DFT results

harmonic transition-state theory on optB88-vdW//rev-vdW-DF2 gives SiCl4* dissociation to SiCl3* + Cl* on the Ru/Si termination of CsCl-type RuSi(110), Si-precovered at 14.4 nm⁻² (surface cell area 0.97 nm²) (remark: the same calculation in rev-vdW-DF2 missed its lab check on clean surfaces' barriers; the surface itself rearranges; DFT didn't follow the whole path) a log10 of the backward rate constant in s⁻¹ (300 °C, per site at unit coverages) of -2.5.

harmonic transition-state theory on RPBE//rev-vdW-DF2 predicts that O2(ads) → 2 O(ads) on Ru(0001) covered with 5.9 CO nm⁻² (surface cell area 1.02 nm²) (remark: no saddle, as the path falls straight to the products) has a log10 of the backward rate constant in s⁻¹ (300 °C, per site at unit coverages) of -16.8.

harmonic transition-state theory on RPBE//rev-vdW-DF2 gives the reaction CH3CH2I* → CH3CHI* + H* on Ir(111) precovered with 2.9 CH2CHCH2 per nm² (1.03 nm² cell) (remark: the layer rearranges into a higher form than its reference, and a lower one may exist) a log10 of the backward rate constant in s⁻¹ (300 °C, per site at unit coverages) of 4.7.

harmonic transition-state theory on r2SCAN+rVV10//rev-vdW-DF2 predicts that the reaction Si3H8* → SiH3SiH2* + SiH3* on Si-terminated NbSi2(10-12) precovered with 3.9 N(CH3)2 per nm² (surface cell area 1.53 nm²) (remark: the same calculation in rev-vdW-DF2 missed its lab check on clean surfaces' barriers; the surface itself rearranges; the layer rearranges into a higher form than its reference, and a lower one may exist; an adsorbed state may be short-lived; only an estimate, as no saddle converged) has a log10 of the backward rate constant in s⁻¹ (300 °C, per site at unit coverages) of -2.7.

harmonic transition-state theory on RPBE//rev-vdW-DF2 gives the reaction Ni(tmeda)(C2H5)Cl* + H* → Ni(tmeda)Cl* + C2H6* on Al-terminated NiAl(100) (tmeda: tetramethylethylenediamine) (remark: an earlier saddle may be higher) a log10 of the backward rate constant in s⁻¹ (300 °C, per site at unit coverages) of -8.3.

harmonic transition-state theory on rev-vdW-DF2 predicts that transfer of the cyclic CCHCHCHCH ligand from adsorbed Rh(cyclo[CCHCHCHCH])(CH2CHCHCH2) to the Rh(100) surface, giving Rh(CH2CHCHCH2)* and cyclo[CCHCHCHCH]* (remark: this method missed its lab check on barriers) has a log10 of the backward rate constant in s⁻¹ (300 °C, per site at unit coverages) of 11.8.

harmonic transition-state theory on RPBE//rev-vdW-DF2 predicts that HCOOH(a) → HCO(a) + OH(a) on iodine-precovered molybdenum (110) at 5.3 I nm⁻² (surface cell area 1.12 nm²) (remark: the layer rearranges into a higher form than its reference, and a lower one may exist) has a log10 of the backward rate constant in s⁻¹ (300 °C, per site at unit coverages) of 0.7.

harmonic transition-state theory on RPBE//rev-vdW-DF2 gives the reaction Al(CH3CH(CH2)CH3)2(acac)* → Al(CH3CH(CH2)CH3)(acac)* + CH3CH(CH2)CH3* on Al/Cu-terminated θ-CuAl2(101) (acac: acetylacetonate) a log10 of the backward rate constant in s⁻¹ (300 °C, per site at unit coverages) of -0.3 and a log10 of the reaction probability per collision from the gas (300 °C) of -21.0.